Nb3VNi8 (space group Immm) / r2SCAN meta-GGA (remark: doubtful: the cell and its end members may not have kept one structure) / energy of mixing from NbNi2 and VNi2 in the I4/mmm structure: 11.14 meV/atom